{"compound": "SiGe", "space_group": "Pmma", "system": "neutral Si vacancy, under +3% of biaxial strain in the (010) plane ({110} on the underlying cubic axes), 32-atom cell", "method": "LDA", "remark": "doubtful", "net μ_spin per cell [Bohr magnetons]": 0.312, "largest single-site spin moment (m_max) [Bohr magnetons]": 0.111}
{"compound": "ordered Sn0.125Si0.875", "space_group": "P-43m", "system": "neutral point defect V(Sn), 32-atom host supercell", "method": "r²SCAN", "net μ_spin per cell [Bohr magnetons]": 2, "largest single-site spin moment (m_max) [Bohr magnetons]": 0.146}
{"compound": "ordered Sn0.5Ge0.25Si0.25O2", "space_group": "P2", "system": "neutral point defect V(Sn) (site 1 of 2), 48-atom host supercell", "method": "r²SCAN", "net μ_spin per cell [Bohr magnetons]": 4, "largest single-site spin moment (m_max) [Bohr magnetons]": 0.688}
{"compound": "CuPt-ordered GaP0.5As0.5", "system": "neutral point defect As(i), 28-atom host supercell", "method": "GGA-PBEsol", "net μ_spin per cell [Bohr magnetons]": 0.963, "largest single-site spin moment (m_max) [Bohr magnetons]": 0.157}
{"compound": "HfC (hafnium carbide)", "space_group": "P63mc", "system": "neutral point defect V(Hf) (site 1 of 2), 32-atom host supercell", "method": "GGA-PBE", "remark": "doubtful: the moment doesn't fit the electron count, so bands are partly filled on this k-mesh", "net μ_spin per cell [Bohr magnetons]": 1.099, "largest single-site spin moment (m_max) [Bohr magnetons]": 0.138}
{"compound": "Rb3NbO8", "space_group": "I-42m", "system": "point defect P(O) (site 1 of 2), site fraction 1/16", "method": "GGA-PBEsol", "net μ_spin per cell [Bohr magnetons]": 1, "largest single-site spin moment (m_max) [Bohr magnetons]": 0.299}
{"compound": "B1 strontium sulfide", "system": "point defect N(S), site fraction 1/16", "method": "vdW-DF-C09", "net μ_spin per cell [Bohr magnetons]": 1, "largest single-site spin moment (m_max) [Bohr magnetons]": 0.743}
{"compound": "marcasite-type FeSe2", "space_group": "Pnnm", "system": "Co substituting for Fe, 1 in 8", "method": "GGA-PBEsol", "remark": "doubtful", "net μ_spin per cell [Bohr magnetons]": 0.905, "largest single-site spin moment (m_max) [Bohr magnetons]": 0.383}
{"compound": "Al2MnCu", "space_group": "P4/mmm", "system": "point defect Co(Cu), site fraction 1/8", "method": "GGA-PBEsol", "net μ_spin per cell [Bohr magnetons]": 16.25, "largest single-site spin moment (m_max) [Bohr magnetons]": 2.145}
{"compound": "Al2NP", "space_group": "Cm", "system": "point defect Ge(P), ε_biaxial = -2.25%, strain plane (10-10) in the ordered-cell basis, doping level 1/8", "method": "PBEsol+D3(BJ)", "remark": "doubtful", "net μ_spin per cell [Bohr magnetons]": 0.336, "largest single-site spin moment (m_max) [Bohr magnetons]": 0.065}
{"compound": "CaCd2P2", "space_group": "P-3m1", "system": "point defect Al(Cd), site fraction 1/12", "method": "PBE+D3(BJ)", "remark": "doubtful", "net μ_spin per cell [Bohr magnetons]": 0.308, "largest single-site spin moment (m_max) [Bohr magnetons]": 0.027}
{"compound": "CsYO2", "space_group": "P63/mmc", "system": "neutral O vacancy, 32-atom cell", "method": "GGA-PBE", "net μ_spin per cell [Bohr magnetons]": 0.000, "largest single-site spin moment (m_max) [Bohr magnetons]": 0.000}